With r2SCAN meta-GGA, we obtain for MnRh₂Ga₃ in P4/mmm a Re εr at 633 nm wavelength of -1.3 and an optical dielectric constant (imaginary part, 633 nm) of 16.
Calculations on Sr₃CaBi₂O₉ in P-1 with r2SCAN meta-GGA yield a mh* along a of 1.1 m_0 and an effective mass of holes at an angle of 16° to [111] of 14 m_0.
With r2SCAN meta-GGA, we obtain for LiSi2N3 in Cmc21 a 44 component of the elastic stiffness tensor in Voigt notation of 146 GPa, a 55 component of the elastic stiffness tensor in Voigt notation of 113 GPa and a 66 component of the elastic stiffness tensor in Voigt notation of 116 GPa.
Calculations on Rb₂KSbS₄ in I-42m with r2SCAN+rVV10 yield a Sb 5p orbital occupancy per atom of 2.5, a S 3p orbital occupancy per atom of 4.9 and a centroid of the occupied S 3p PDOS (E_VBM = 0) of -1.08 eV.
With r2SCAN+rVV10, we obtain for BiSn₄Te₂Se in P2/m a Sn–Se nearest-neighbor distance of 3.03 Å, a Bi–Sn nearest-neighbor distance of 3.08 Å and a Sn–Te nearest-neighbor distance of 3.13 Å.
Calculations on ReSeS in P-1 with r2SCAN+rVV10 yield a ⟨q_Bader⟩(Re) of 0.98 e, a ⟨q_Bader⟩(Se) of -0.42 e and a ⟨q_Bader⟩(S) of -0.56 e.
Calculations on Mg₅Ni₄Cu in P4/mmm with r2SCAN meta-GGA yield a Ni 3d orbital occupancy per atom of 9.1, an occupied Ni 3d band centre relative to EF of -1.63 eV, a Cu 3d orbital occupancy per atom of 9.9 and an occupied Cu 3d band centre relative to EF of -3.16 eV.
Calculations on VPd8Al2 in C2/m with r2SCAN meta-GGA yield a resistivity–mean free path product along the worst axis of 26.6 ×10⁻¹⁶ Ω m².